First-principles data

- Sb2Se3 (space group Pnma), sheet, 1-layer: PBE+D3(BJ) cleavage energy 0.56 J/m²
- Mo3S5Se (space group Cm), sheet, 2 layers thick: PBE+D3(BJ) cleavage energy 0.55 J/m²